- CeCrPO (space group P4/nmm): r2SCAN minimum cerium–oxygen bond distance d_min 2.32 Å, minimum chromium–phosphorus bond distance d_min 2.42 Å